DFT results

| Formula | System | Theory | Remark | Segregation energy from a substitutional site in bulk Ru (negative if bound) (most stable site) [eV] |
|---|---|---|---|---|
| molybdenum at the Σ7 (0001) twist grain boundary in hexagonal close-packed ruthenium | 1 solute atom per 1.33 nm² | RPBE | the same calculation in r2SCAN missed its lab check | -0.12 |